Calculated properties

NiZr2As2 (P6_3/mmc), (10-13) surface, without spin polarization
functional: r2SCAN
surface energy σ: 1.5 J/m2

Pd2Si (P-62m), (10-10) surface
functional: r2SCAN
surface energy σ: 1.5 J/m2

GaMn2Li (Fm-3m), (221) surface
functional: r2SCAN
surface energy σ: 1.3 J/m2

CoCrErSi2 (Cmme), (311) surface
functional: r2SCAN
surface energy σ: 1.6 J/m2

Be5BO5N (P3m1), (10-11) surface
functional: r2SCAN
surface energy σ: 2.1 J/m2

ZnCu (P2_13), (201) surface
functional: r2SCAN
surface energy σ: 1.3 J/m2

Ir6GaPt2Cu3S16 (I-42m), (001) surface
functional: r2SCAN
remark: may be polar
surface energy σ: 0.9 J/m2

Ti2W3Ni (P4/mmm), (001) surface, no spin
functional: r2SCAN+rVV10
surface energy σ: 2.6 J/m2